gas-phase reaction Si2Cl6 + HF → SiFCl3 + SiHCl3 by transition-state theory on PBE0-D3(BJ) (remark: not checked against measurements; the barrier from the reactants' complex may be much higher) => log10(k_obs/s⁻¹) under pseudo-first-order conditions, 100 Pa co-reactant, 200 °C -15.6, log10(k_obs/s⁻¹) under pseudo-first-order conditions, 100 Pa co-reactant, 300 °C -12.3, log10(k_obs/s⁻¹) under pseudo-first-order conditions, 100 Pa co-reactant, 400 °C -10.0
gas-phase reaction SeEt2 + HF → SeEtF + C2H6 by transition-state theory on PBE0-D3(BJ) (remark: not checked against measurements; the barrier from the reactants' complex may be much higher) => log10(k_obs/s⁻¹) under pseudo-first-order conditions, 100 Pa co-reactant, 200 °C -28.1, log10(k_obs/s⁻¹) under pseudo-first-order conditions, 100 Pa co-reactant, 300 °C -22.6, log10(k_obs/s⁻¹) under pseudo-first-order conditions, 100 Pa co-reactant, 400 °C -18.7
gas-phase reaction Mo(OtBu)6 + NH3 → Mo(NH2)(OtBu)5 + tBuOH by transition-state theory on ωB97M-V//PBE0-D3(BJ) (remark: not checked against measurements; the barrier from the reactants' complex may be much higher) => log10(k_obs/s⁻¹) under pseudo-first-order conditions, 100 Pa co-reactant, 200 °C -19.8, log10(k_obs/s⁻¹) under pseudo-first-order conditions, 100 Pa co-reactant, 300 °C -16.2, log10(k_obs/s⁻¹) under pseudo-first-order conditions, 100 Pa co-reactant, 400 °C -13.6
the gas-phase reaction Fe(dmap)3 + H2O → Fe(OH)(dmap)2 + Hdmap, dmap: 1-dimethylamino-2-propoxo by transition-state theory on r2SCAN-D4//PBE0-D3(BJ) (remark: not checked against measurements; the saddle lies below the separated products; the reactants first form a complex; the barrier from the reactants' complex may be much higher) => log10(k_obs/s⁻¹) under pseudo-first-order conditions, 100 Pa co-reactant, 200 °C 2.3, log10(k_obs/s⁻¹) under pseudo-first-order conditions, 100 Pa co-reactant, 300 °C 2.1, log10(k_obs/s⁻¹) under pseudo-first-order conditions, 100 Pa co-reactant, 400 °C 2.0